| crystal | symmetry | case | functional | remark | result |
|---|---|---|---|---|---|
| regular Zn–O bond near the interface between amorphous InGaZnO4 and amorphous SiO2 on top of it | - | 0.6 Å into the amorphous SiO2 from interface 1, total charge 0, reaction: Zn-O + H2O → Zn-OH + H-O | r2SCAN+rVV10 | one path at one site in one model; the bonds that change differ from those named; not checked against measurements | energy of the initial state with respect to the neutral site plus free H2O -0.52 eV; apparent reaction barrier measured from the isolated neutral site and gaseous H2O 1.41 eV; final-state energy relative to the isolated neutral site and gas-phase H2O 1.14 eV |
| cubic Cu | Fm-3m | Pt_Cu at the (111) intrinsic stacking fault | PBEsol on r2SCAN geometries | not checked against measurements | E_seg at the site nearest the fault plane, negative for binding 0.006 eV; E_seg at the most stable site near the fault, negative for binding -0.006 eV |
| unsupported (101) nanosheet comprising 8 cationic layers of orthorhombic Pca21-ZrO2 | - | ε_biaxial = +3%, 1 OH⁻(ads) on P+ and 1 H⁺(ads) on P− per cell of area 39 Å², polar axis ∥ [001] | HSE06 on r2SCAN+rVV10 geometries | not checked against measurements; sensitive to the arrangement of H | difference in vacuum energy level, positively poled face minus negatively poled face 1.78 eV; ΔIP vs. bare film (bulk VBM reference, mean of both surfaces) 0.40 eV |
| amorphous InGaZnO_x (In/Ga/Zn molar ratio 3/1/1) | - | O atom (bonded to 3 In and 1 Ga; 1.86 Å from the defect) at an O vacancy (charge +2; the missing O was bonded to 2 In and 1 Ga; nearest metals Ga at 1.9 Å, In at 2.2 Å, In at 2.2 Å, In at 3.4 Å and In at 3.8 Å) | LAK on r2SCAN geometries | such values missed their lab check; a learned potential made the glass; includes a lasting rearrangement of the glass | oxygen-17 quadrupolar coupling C_Q 2.95 MHz |
| antiparallel-stacked bilayer SnS2 (AbC CbA) | - | out-of-plane pressure of 8 GPa, stacking labeled bottom to top, anions in uppercase | optB86b-vdW | not checked against measurements; sensitive to the choice of valence shells | ΔE (ΔH) relative to AbC AcB stacking 515.22 meV per unit cell; interlayer distance between facing atomic planes 3.074 Å |
| (101) surface of α-cristobalite SiO2 with a single-silanol density of 4.9 nm⁻² | - | C atom (in a molecule with no bond to the surface; bonded to N and 3 C; one of 2 alike) of intact adsorbed SiH2(NHtBu)2, coverage = 0.61/nm2 | r2SCAN+rVV10 | - | bond length d(C-N) 1.49 Å; interatomic distance between bonded C atoms 1.53 Å; height h above the top non-H atom of the adsorbate-free slab 2.2 Å |
| wurtzite ZnO alloyed with Mg at 25% of cation sites, with Mg filling contiguous (0001) planes in turn | - | unstressed, Zn36Mg12O48 simulation cell, collective (uniform) polarization switching through a layered hexagonal intermediate structure | HSE06 on r2SCAN+rVV10 geometries | - | calculated band-gap energy (at the transition state) 3.06 eV |
| rock-salt AlN co-doped with 4.17 at.% Ca and 4.17 at.% Si (cation basis) | - | fully relaxed Al44Ca2Si2N48 supercell, one special quasi-random structure | DFT (LDA) | the same calculation in r2SCAN+rVV10 missed its lab check | energy relative to the wurtzite phase 236.4 meV per formula unit |